Simulation summary

- triclinic (P3N5H5Cl4)(P2O2NCl4) in P-1, triclinic: r2SCAN+rVV10 avg. Bader charge (P) 3.44 e, avg. Bader charge (O) -1.50 e, avg. Bader charge (N) -1.97 e, avg. Bader charge (H) 0.51 e, avg. Bader charge (Cl) -0.62 e
- orthorhombic Y2Co3 in Cmce, orthorhombic: r2SCAN avg. Bader charge (Y) 1.51 e, avg. Bader charge (Co) -1.01 e
- orthorhombic Zr6Co2Ru in Immm, orthorhombic: r2SCAN avg. Bader charge (Zr) 1.01 e, avg. Bader charge (Co) -1.80 e, avg. Bader charge (Ru) -2.46 e
- orthorhombic Nb3WRe in Cmcm, orthorhombic: r2SCAN avg. Bader charge (Nb) 0.66 e, avg. Bader charge (W) -0.64 e, avg. Bader charge (Re) -1.33 e
- triclinic K6Pb2O5 in P-1, triclinic: r2SCAN avg. Bader charge (K) 0.80 e, avg. Bader charge (Pb) 0.92 e, avg. Bader charge (O) -1.33 e
- monoclinic Co2(OH)3Br (cobalt hydroxybromide) in C2/m, monoclinic: r2SCAN+U avg. Bader charge (Co) 1.38 e, avg. Bader charge (O) -1.28 e, avg. Bader charge (H) 0.57 e, avg. Bader charge (Br) -0.65 e
- triclinic Zr6AgO in P-1, triclinic: r2SCAN avg. Bader charge (Zr) 0.52 e, avg. Bader charge (Ag) -1.61 e, avg. Bader charge (O) -1.50 e
- cubic ZrPdAgAl in F-43m, cubic: r2SCAN avg. Bader charge (Zr) 1.64 e, avg. Bader charge (Pd) -1.53 e, avg. Bader charge (Ag) -0.99 e, avg. Bader charge (Al) 0.88 e
- monoclinic MgAu3In in Cm, monoclinic: r2SCAN avg. Bader charge (Mg) 1.63 e, avg. Bader charge (Au) -0.75 e, avg. Bader charge (In) 0.61 e
- orthorhombic Ca5ScAg6 in Cmmm, orthorhombic: r2SCAN avg. Bader charge (Ca) 1.33 e, avg. Bader charge (Sc) 1.49 e, avg. Bader charge (Ag) -1.36 e
- monoclinic CoMnS4 in P2_1/c, monoclinic: r2SCAN avg. Bader charge (Co) 0.75 e, avg. Bader charge (Mn) 1.04 e, avg. Bader charge (S) -0.45 e
- hexagonal ZrMo2 in P6_3/mmc, hexagonal: r2SCAN avg. Bader charge (Zr) 1.43 e, avg. Bader charge (Mo) -0.71 e
- RbLuP2S6 in P-1: r2SCAN avg. Bader charge (Rb) 0.84 e, avg. Bader charge (Lu) 2.02 e, avg. Bader charge (P) 1.35 e, avg. Bader charge (S) -0.93 e
- YRhGa3Ge in I4mm: r2SCAN avg. Bader charge (Y) 1.64 e, avg. Bader charge (Rh) -1.17 e, avg. Bader charge (Ga) 0.14 e, avg. Bader charge (Ge) -0.88 e
- orthorhombic BaSrAuSi3 in Fmmm, orthorhombic: r2SCAN avg. Bader charge (Ba) 1.27 e, avg. Bader charge (Sr) 1.39 e, avg. Bader charge (Au) -1.17 e, avg. Bader charge (Si) -0.50 e
- rhombohedral Rh2Sn3S3 in R-3, rhombohedral: r2SCAN avg. Bader charge (Rh) -0.24 e, avg. Bader charge (Sn) 0.95 e, avg. Bader charge (S) -0.79 e
- tetragonal LaCo2Ge2 in P4/nmm, tetragonal: r2SCAN avg. Bader charge (La) 1.53 e, avg. Bader charge (Co) -0.30 e, avg. Bader charge (Ge) -0.47 e
- monoclinic FeCo2 in C2/m, monoclinic: r2SCAN avg. Bader charge (Fe) 0.22 e, avg. Bader charge (Co) -0.11 e
- tetragonal Cs3SrCu2(SCN)7 in I-42m, tetragonal: r2SCAN avg. Bader charge (Cs) 0.89 e, avg. Bader charge (Sr) 1.71 e, avg. Bader charge (Cu) 0.55 e, avg. Bader charge (C) 0.54 e, avg. Bader charge (N) -1.40 e, avg. Bader charge (S) 0.08 e
- triclinic C16H12Br2CuN8 in P-1, triclinic: r2SCAN+rVV10 avg. Bader charge (Cu) 0.97 e, avg. Bader charge (C) 0.27 e, avg. Bader charge (N) -0.71 e, avg. Bader charge (H) 0.12 e, avg. Bader charge (Br) -0.56 e
- trigonal TlCaBiF6 in P-31c, trigonal: r2SCAN avg. Bader charge (Tl) 0.91 e, avg. Bader charge (Ca) 1.68 e, avg. Bader charge (Bi) 2.23 e, avg. Bader charge (F) -0.80 e
- TlBiBr4 in C2/c: r2SCAN+rVV10 avg. Bader charge (Tl) 0.71 e, avg. Bader charge (Bi) 1.51 e, avg. Bader charge (Br) -0.55 e
- orthorhombic SrPbO3 in Pnma: r2SCAN avg. Bader charge (Sr) 1.63 e, avg. Bader charge (Pb) 2.11 e, avg. Bader charge (O) -1.25 e
- orthorhombic Cs2BiBr5 in Pnma, orthorhombic: r2SCAN+rVV10 avg. Bader charge (Cs) 0.84 e, avg. Bader charge (Bi) 1.54 e, avg. Bader charge (Br) -0.64 e